Calculated properties

HSE12 run on Ir2Rh4Al3Ga3 [Pmmm, #47], under uniaxial strain of +0.8% in the [100] direction (remark: doubtful: the average over energy may be far from the value at the Fermi level itself, and can even change the other way) finished: electronic DOS in a window of about ±0.4 eV centered on the Fermi energy = 0.197 states/eV per atom